DFT results

Within r²SCAN, Se on Si's site next to interstitial H in diamond cubic Si (space group Fd-3m) (charge +1, C3v symmetry) is found to have a H-Si bond distance at the defect in the 64-site cell with one k-point of 1.520 Å and a net spin magnetic moment of 0 μB.